Computed values

AgCuAs2S2 (space group Pmc21), +0.8% uniaxial strain along [100]; PBEsol; a: 3.857 Å; cell length b: 5.630 Å; unit-cell edge length c: 11.48 Å; ρ$_{calc}$: 5.134 g/cm³; average nearest-neighbor distance: 2.301 Å; smallest first-neighbour distance of copper: 2.266 Å
BaAl$_4$ (space group I4/mmm); PBEsol; a: 4.521 Å; unit-cell edge length c: 11.22 Å; ρ$_{calc}$: 3.551 g/cm³; average nearest-neighbor distance: 2.835 Å; vs lab value: a = 4.566 Å (BaAl4 type), density = 3.54 g/cm³ (X-ray density)
SnGeSeTe (space group R3m), uniaxially strained by +2% along [0001]; PBE; a: 4.230 Å; unit-cell edge length c: 22.24 Å; ρ$_{calc}$: 5.752 g/cm³; average nearest-neighbor distance: 2.859 Å; smallest first-neighbour distance of tin: 2.856 Å; longest Sn bond length in the first coordination shell: 2.856 Å
Ag$_9$Pd$_5$ (space group P3m1); PET-OMAD-S (machine-learned potential); V/N: 15.8 Å³/atom